DFT results

When WSiC2 (P3m1) (pressure: 16 GPa) is calculated with GGA-PBEsol, the lattice constant a is 3.027 Å, the unit cell dimension c is 21.75 Å, the D_calc is 9.082 g/cc, the mean nearest-neighbor separation is 1.902 Å, the minimum distance from Si to its nearest neighbors is 1.844 Å and the d_max from Si to its first coordination shell is 1.868 Å.

We ran GGA-PBE on a sheet of InSbSeTe2 (remark: doubtful) and found that its valence band maximum below the vacuum level is 5.14 eV.

When Pt4GeSi3 (Pm) (+1% uniaxial strain along [010], other dimensions held) is calculated with GGA-PBEsol, the mean nearest-neighbor separation is 2.432 Å, the minimum distance from Pt to its nearest neighbors is 2.407 Å and the d_max from Pt to its first coordination shell is 2.992 Å.

We ran LDA on antimony (Cmmm) (remark: doubtful: it includes the strain energy of another functional's geometry) and found that its total energy with respect to the I41/amd structure is -84.01 meV/atom.

When AlLaBaO4 (I4mm) is calculated with GGA-PBEsol, the electron band mass is 0.60 m_0.

We ran GGA-PBE on Ru2CoPdSi8 (P2/m) and found that its density of states within about 0.4 eV of the Fermi energy is 0.403 states/eV per atom.

When InGaNAs (Pm) (-0.5% uniaxial strain along [010]) is calculated with r2SCAN+rVV10, the density of states within about 0.2 eV of the Fermi energy is 0.091 states/eV per atom.

We ran GW (G0W0@LDA) on zinc-blende GaP (F-43m) and found that its calculated energy gap is 2.27 eV. When it is measured, the band gap is 2.26 eV (approximate).

We ran HSE06@PBE on a nanosheet of ZrHf2Se6 and found that its EA is 4.61 eV.

When LaSO (Cmce) (-0.75% biaxial strain in the (001) plane) is calculated with vdW-DF2, the calculated Eg (direct) is 2.187 eV.

When WMoN2 (P3m1) (+3% biaxial strain in the (10-10) plane) is calculated with GGA-PBEsol (remark: doubtful: the k-mesh, or the interpolation on it, may be too coarse), the mean Fermi velocity ⟨vF⟩ is 3.612 10⁵ m/s.

We ran r2SCAN+rVV10 on ε-tantalum nitride (P-62m) (biaxial ε∥ = +1.5%, (10-10) plane) and found that its density of states within about 0.2 eV of the Fermi energy is 0.090 states/eV per atom.

We ran PET-OMat-S (machine-learned potential) on Sc2BiTiO6 (R32) and found that its volume is 12.8 Å³ per atom.

We ran SevenNet-l3i5 (machine-learned potential) on chalcopyrite copper aluminum disulfide (uniaxial [100] strain of +2%, laterally clamped) and found that its strain energy is 2.390 meV/atom and its axial stress under uniaxial loading (tensile positive) is 2.030 GPa.

We ran LDA on MoTaSTe3 (P3m1) (remark: doubtful: it includes the strain energy of another functional's geometry) and found that its E_form is -0.52 eV per atom.

We ran PET-MAD-S 1.6 (machine-learned potential) on cadmium indium telluride (Ama2) and found that its E_form is -0.51 eV per atom.

We ran r²SCAN on Ge2Si5C5 (Cm) (at 3 GPa) (remark: doubtful) and found that its density of states within about 0.4 eV of the Fermi energy is 0.107 states/eV per atom.

When In2GaAs2Sb (P-3m1) (-2.4% biaxial strain in the (0001) plane, other dimensions held) is calculated with WC, the calculated energy gap is 0.00 eV.

When tantalum carbide (P6_3/mmc) is calculated with LAK, the density of states within about 0.2 eV of the Fermi energy is 0.401 states/eV per atom and the mean Fermi velocity ⟨vF⟩ is 6.623 10⁵ m/s.

We ran LDA on CdBeSeTe (Pmm2) and found that its volume is 24.1 Å³ per atom.

When a nanosheet of MnCdCl4 is calculated with PW91, the total magnetic moment per atom is 0.83 μB/atom.

When Sc2Ge2Te5 (P-3m1) is calculated with GW (G0W0@PBEsol), the calculated Eg (direct) is 1.001 eV.

When cesium hexabromoselenate (Fm-3m) is calculated with PBE+D3(BJ), the E_form is -1.22 eV per atom.

When CdZnSe2 (P3m1) (on the lattice of CdZnS2) is calculated with GLLB-SC, the electron band mass is 0.13 m_0.